Calculated properties

Q: What does PBEsol give for magnesium aluminum boride (Mg2AlB6) (space group P6/mmm)?
A: The lattice parameter along the a axis is 3.040 Å and the lattice parameter c is 10.21 Å.